r2SCAN with HSE06 band edges predicts that the point defect Cl_O in BeSeO3·H2O in P2_12_12_1 (4a position (0.23, 0.42, 0.14), optimal growth conditions for forming this defect) (remark: further charges may be stable) has an energy of defect formation with the Fermi level at the gap centre of 2.68 eV.

DFT (r2SCAN) gives the point defect v_Ti⁰ in Ti4Mn2N in Fd-3m (Ti-rich chemical potential, lattice site 16c, frac. coords. [0, 0, 0]) (remark: ends as Mn on Ti's site beside a vacancy of Mn) an unrelaxed formation energy E_f of 2.57 eV and a total magnetic moment change ΔM of 2.3 Bohr magnetons.

r2SCAN+rVV10 predicts that ordered Hg0.2Cd0.8Se (11-20) in R3m (outermost layer HgCd4Se5, subsurface HgCd4Se5, from the bulk band edges) has an EA of 5.31 eV.

hybrid DFT (HSE06) gives C24H28B2CaN16O2 (011) in P-1 (outermost layer H (out of C2H2N), subsurface CHN (out of C3H3N), half a layer of C2N2, C2H2 (out of C3H3N), H, H, C2H2, C2HN (out of C2H2N) and N, from the bulk band edges) an ionisation energy of 7.02 eV.

PBE0 gives the S_O–Hf_Ga complex in monoclinic Ga2O3 a transition level (3+/+) above E_v of 1.68 eV.

hybrid DFT (HSE06) gives the S_N–C_Ga complex in wurtzite GaN a complex binding energy for C_Ga⁺ + S_N⁺ → (C_Ga–S_N)²⁺ (energy released on pairing) of 0.49 eV and a complex binding energy for C_Ga⁺ + S_N⁺ + e⁻ → (C_Ga–S_N)⁺ (energy released on pairing) of 1.20 eV.

DFT (r2SCAN) gives the point defect v_Nb⁰ in NbIrSn in F-43m (under niobium-rich conditions) a ΔE_f of 4.66 eV.

r2SCAN+rVV10 with HSE06 band edges gives N on Te's site in AgInTeSe in Cc (in the growth that favours it most) an energy of defect formation with the Fermi level at the gap centre of 3.38 eV.

DFT (r2SCAN) predicts that FeCo3Ga2 (001) in P4/mmm (outermost layer half a layer of Ga, subsurface Co and Fe and, on the other side, outermost layer half a layer of Ga, subsurface Co and Ga) has an average surface energy of 2.25 J/m² and a mean tensile surface stress averaged over in-plane directions of 1.5 N/m.

DFT (r2SCAN) gives clinoenstatite-type MgGeO3 (110) (outermost layer O, subsurface Mg) an E_SS − E_V (filled surface states) of 0.12 eV and a tensile surface stress τ averaged over in-plane directions of 1.0 N/m.

DFT (r2SCAN) predicts that CaVO3 (110) in C2/m (outermost layer half a layer of O, subsurface V) has a vacuum work function of 5.80 eV.

r2SCAN+rVV10 gives the (116) surface of Bi3O2S3 in I4/mmm (ending in Bi2S over Bi) a surface relaxation Δz of the outer S atoms (relative to the slab center, outward positive) of -0.04 Å.

hybrid DFT (HSE06) predicts that C vacancy in Mg2C3 in Pnnm (site 4g at 0.21 0.88 0) has a double donor level (2+/+) above E_v of 0.84 eV, a double donor level (2+/+) below E_c of 1.58 eV, a donor level (+/0) above E_v of 1.05 eV and a donor level (+/0) below E_c of 1.37 eV.

r2SCAN with HSE06 band edges predicts that the point defect Zr_Lu in NaLuS2 in R-3m (under the most favorable growth conditions for the defect) (remark: further charges may be stable) has an energy of defect formation with the Fermi level at the gap centre of -0.45 eV.

DFT (r2SCAN) predicts that chalcopyrite CuInS2 (001) (outermost layer half a layer of CuIn, subsurface 2 S, from the bulk band edges) has an ionisation energy of 4.36 eV. When CuInS2 (I-42d) is measured, the ionisation energy is 5.05 eV.

r2SCAN with HSE06 band edges predicts that the point defect v_Al in Ca3AlN3 in P2_1/c (under the most favorable growth conditions for the defect) (remark: further charges may be stable) has an energy of defect formation with the Fermi level at the gap centre of 3.82 eV.